formula	space group	system	theory	remark	shortest B-P bond (at the P core) [Å]	longest B-P bond (at the P core) [Å]	P-P bond length (at the P core) [Å]
BP	F-43m	Shockley partial with its Burgers vector at 90° to the dislocation line, Burgers vector 1/6⟨112⟩, line along ⟨110⟩, glide plane (111), core structure: glide set, with the single-period reconstruction, dipole array with cores 16 Å apart	r2SCAN	not checked against measurements; the cell has little or no gap, so it may not be converged	1.91	2.11	2.55